{"formula": "monoclinic Hf2TiO6", "sg": "C2/c", "xc": "r2SCAN meta-GGA", "net magnetic moment [μB per atom]": 0.00}